DFT results

At the DFT-PBE level, Mn$_3$Co$_6$Ga$_2$Ge [P$\bar{3}$m1, #164] (-3% strain applied along the [11$\bar{2}$0] axis) shows an average volume per atom of 11.6 Å³ per atom. According to SCAN, rock-salt SrO (+1% strain applied along the [001] axis) has a calculated lowest direct bandgap of 3.863 eV. Measurements on unstrained SrO (NaCl structure, Fm-3m) find a smallest direct gap of 5.79 eV (2 K, at X). According to DFT-PBE, Ru3RhCo2Al6 [Cm] has an average volume per atom of 12.9 Å³ per atom. According to DFT-PBEsol, CdZnS$_2$ [R3m, #160] has a lowest zone-center optical phonon frequency (negative if imaginary) of 52.17 cm⁻¹. At the DFT-HSE06 level, an isolated sheet of PbBi$_2$Te$_4$ shows a calculated lowest direct bandgap of 1.635 eV. According to EAM (force field), AgCu$_2$Al$_3$ [Fmm2, #42] (biaxially strained by +0.8% in the (001) plane) has an average volume per atom of 15.9 Å³ per atom. According to DFT-r2SCAN, HfNbN2 [Cm] (+2% biaxial strain in the (001) plane, other dimensions held) has an average DOS within approximately ±0.4 eV of the Fermi level of 0.338 states/eV per atom, an energy difference ΔE with respect to the unstrained lattice of 18.25 meV per atom and a direction-averaged in-plane stress σ$_{ip}$ (positive for tension) of 12.75 GPa. According to DFT-r2SCAN, TiNbMo2 [Imm2] (-0.8% uniaxial strain along [100]) has an average volume per atom of 16.3 Å³ per atom. According to PBE+U, Mn2TeO4 [P21/c] has a maximum local spin moment of 4.610 Bohr magnetons. At the GFN1-xTB (tight binding) level, Si$_2$C$_3$ [R3m, #160] shows an average volume per atom of 10.4 Å³ per atom. At the GFN1-xTB (tight binding) level, Si3C2Ge [P3m1] (at 1.5 GPa) shows an average DOS within approximately ±0.4 eV of the Fermi level of 0.280 states/eV per atom. At the PBE+SOC level, MgRh [Pm$\bar{3}$m, #221] (keeping the MgAg lattice) (remark: doubtful) shows an average DOS within approximately ±0.2 eV of the Fermi level of 0.847 states/eV per atom. According to DFT-PBE, CuZnSn2O6 [R3] (on the lattice of CdZnSn2O6) has an average nearest-neighbor distance of 2.098 Å and a ⟨d$_{NN}$⟩ (Cu site, 6-fold coordination) of 2.238 Å. At the DFT-PBEsol level, ZrTiS$_2$Se$_2$ [Pm, #6] ((100) plane strained biaxially by +2.4%, remaining dimensions unchanged) shows an average DOS within approximately ±0.2 eV of the Fermi level of 0.106 states/eV per atom. According to PBE+D3(BJ), ZnSnO3 [R3c] (+1% biaxial strain in the (0001) plane) has an electron effective mass of 0.18 m_0. At the HSE06@PBE level, W$_2$MoO$_9$ [P$\bar{3}$m1, #164] shows a calculated band-gap energy of 1.82 eV. At the DFT (LDA) level, CuPt-ordered In$_2$PAs [R3m, #160] shows an average volume per atom of 26.2 Å³ per atom. At the MACE-MPA-0 (machine-learned potential) level, Cd$_2$ZnSe$_3$ [P3m1, #156] shows an average volume per atom of 28.0 Å³ per atom. At the PET-OMAD-S (machine-learned potential) level, NaCdC$_{12}$ [P6/mmm, #191] shows an elastic stiffness c11 of 584.0 GPa, an elastic stiffness c12 of 105.7 GPa, an elastic stiffness c13 of -10.13 GPa, an elastic stiffness c33 of 97.07 GPa and an elastic stiffness c44 of -6.72 GPa. According to DFT-PBEsol, rutile-type ZrO$_2$ has a cell parameter a of 4.854 Å, a lattice constant c of 3.243 Å, a theoretical density of 5.356 g cm⁻³ and an average nearest-neighbor distance of 2.098 Å. Measurements on ZrO2 (baddeleyite, P21/c) find a density of 5.85 g/cm³. According to PET-OMAD-S (machine-learned potential), Al$_2$PAs [P$\bar{4}$m2, #115] (keeping the Ga$_2$PAs lattice) (remark: without LO-TO splitting) has a top zone-centre optical mode of 442 cm⁻¹. According to DFT-PBE, Cs2ZrF4Cl2 [P4/mmm] has a D(E$_F$) of 0.414 states/eV per atom. According to PBE+D3(BJ), NbWMo$_2$S$_8$ [Imm2, #44] (biaxially strained by +0.5% in the (010) plane) has an average DOS within approximately ±0.4 eV of the Fermi level of 0.228 states/eV per atom, an energy difference ΔE with respect to the unstrained lattice of 0.754 meV per atom and a direction-averaged in-plane stress σ$_{ip}$ (positive for tension) of 1.349 GPa. At the DFT-PBEsol level, MoC [P6$_3$/mmc, #194] shows a ΔH$_f$ of -0.07 eV/atom. As measured, MoC (simple hexagonal, P-6m2) has a formation enthalpy of -8.4 kJ/mol, or -0.0435 eV/atom (298 K). At the DFT-PBE level, Hf3Zr3TiN7 [I4mm] shows an average volume per atom of 11.6 Å³ per atom. At the DFT-PBEsol level, Pd$_5$NiGe$_3$ [Amm2, #38] shows a ΔH$_f$ of -0.54 eV/atom. According to DFT-PBEsol, Ba$_2$LuRuO$_6$ [Fm$\bar{3}$m, #225] (remark: not the ground state; doubtful: the smearing may have much effect on the result) has a magnetic moment per atom of 0.29 μB per atom. At the DFT-PBE level, Sr$_4$AlNbO$_8$ [C2/m, #12] shows an average volume per atom of 14.0 Å³ per atom. According to DFT-PBEsol, PdCoNi2 [P-6m2] has an average DOS within approximately ±0.2 eV of the Fermi level of 1.252 states/eV per atom, an average Fermi velocity of 2.738 10⁵ m/s, a spin polarisation in the vicinity of the Fermi level of -70.98 %, a maximum local spin moment of 1.776 Bohr magnetons, a polarization-averaged intraband plasma energy of 6.124 eV and a basal-plane Drude plasma energy ħω_p of 6.555 eV. According to DFT-r2SCAN, a sheet of Ta3MoSe8 has an average DOS within approximately ±0.2 eV of the Fermi level of 0.216 states/eV per atom. According to DFT-PBEsol, In$_7$P$_5$As$_2$ [Imm2, #44] (ordered Imm2 structure with 43% unlike-atom pairs) has an average volume per atom of 26.2 Å³ per atom. At the DFT-PBE level, Sn4Se5S3 [Cm] (+0.5% uniaxial strain along [100]) shows an average volume per atom of 26.8 Å³ per atom.